Compound	Space group	Functional	Formation energy per atom [eV atom⁻¹]	expt.
U3Ni6Si2	Im-3m	DFT (r2SCAN)	-0.44	-
cubic stannous bromide	Fm3̄m	r2SCAN+rVV10	-0.74	SnBr2 (Pnma): formation enthalpy = -62.14 kcal/mol (298 K)
hexagonal Np₂Ir₃Pb	P6₃/mmc	DFT (r2SCAN)	-0.48	-
orthorhombic perovskite lanthanum vanadium trioxide	-	r2SCAN+rVV10	-3.36	-
rhombohedral LiTmS₂	R3̄m	hybrid DFT (HSE06)	-2.05	-
Cr3F7	Cmmm	r2SCAN+U	-2.79	-
orthorhombic TaNiB	Cmcm	DFT-PBE	-0.63	-
Co3FeS8	R-3	DFT (r2SCAN)	-0.46	-
cubic CaCePt₂	Fm3̄m	DFT-PBE	-0.94	-
N2S3Cl2	P21	r2SCAN+D4	0.18	-
tetragonal HfRu₂Si₂	I4/mmm	DFT (r2SCAN)	-0.78	-
tetragonal K₂OsBr₄F₂	I4/mmm	r2SCAN+rVV10	-1.54	-
rhombohedral La₂CuBr	R3̄m	DFT (r2SCAN)	-0.84	-
Hf2(CN2)N2	P-3m1	r2SCAN+rVV10	-1.34	-
YPO4	I41/a	DFT (r2SCAN)	-3.23	-
tetragonal Fr₂YBr₅	P4/mmm	r2SCAN+rVV10	-2.10	-
cubic Ba₂MnTcO₆	Fm3̄m	r2SCAN+U	-2.50	-
monoclinic Tl₇Fe₂F₁₁	Pm	DFT-PBEsol	-1.72	-
rhombohedral Ca₂AsBr	R3̄m	DFT-PBE	-1.56	-
orthorhombic TbPtGe	Imm2	DFT-PBE	-1.13	-
VMnRh2	Fm-3m	DFT (r2SCAN)	-0.42	-
HoBi2O4Cl	P4/mmm	DFT-PBE	-2.04	-
tetragonal LiTlF₄	I4₁/a	r2SCAN+U	-2.44	-
cubic WCoSi	F4̄3m	r2SCAN+rVV10	-0.01	-